Crystal, Symmetry, Functional, Result
PaCl3, No. 63, r²SCAN+rVV10, conduction-band effective mass along c 0.63 m₀
YSbTe, No. 62, r²SCAN+rVV10, rigidity modulus 41.2 GPa; Young's modulus 102 GPa; Poisson's coefficient ν 0.24; crystallographic density Dx 6.66 g/cm^3; bulk modulus (K) 64.7 GPa; Ranganathan–Ostoja-Starzewski anisotropy index 0.32